Calculations on PtGeO₂ (R3̄m, no. 166) with GGA-PBEsol yield an in-plane ρλ product of 10.70 10⁻¹⁶ Ω m². With GGA-PBEsol, we obtain for Hf₂Ag (I4/mmm, no. 139) an in-plane ρλ product of 19.31 10⁻¹⁶ Ω m² and a c-axis resistivity–mean free path product of 17.59 10⁻¹⁶ Ω m². With GGA-PBE, we obtain for Ag2O (P-3m1) (on the lattice of Ti2O) an in-plane ρλ product of 9.285 10⁻¹⁶ Ω m² and a c-axis resistivity–mean free path product of 9.020 10⁻¹⁶ Ω m². Calculations on TaN (tantalum(III) nitride) (P6₃/mmc, no. 194) with GGA-PBE yield an in-plane ρλ product of 36.99 10⁻¹⁶ Ω m² and a c-axis resistivity–mean free path product of 20.22 10⁻¹⁶ Ω m².